formula	symmetry	functional	shear modulus G [GPa]	E [GPa]
Ti<sub>3</sub>HfC<sub>2</sub>	P-3m1, trigonal	r2SCAN	51	137
InCd<sub>2</sub>LiSe<sub>4</sub>	Cm, monoclinic	r2SCAN	15	39
CoCd<sub>12</sub>Hg<sub>11</sub>O<sub>24</sub>	C2/m, monoclinic	r2SCAN	13	37
ErTa3O9	P21/m	r2SCAN	115	294